Compound, Symmetry, System, Functional, Remark, ZPE-uncorrected E_bind(Cl_i–vacancy) with attraction taken as positive [eV], "Cl–vacancy binding energy (relative to interstitial Cl, positive for attraction, with r2SCAN ZPE correction) [eV]"
IrSi (iridium monosilicide), Pnma, "Cl bound to the Ir vacancy, Cl with 4 Si and 1 Ir neighbors", PBEsol on rescaled r2SCAN geometries, "not checked against measurements; the small cell strains the interstitial, raising its energy", 3.32, 3.32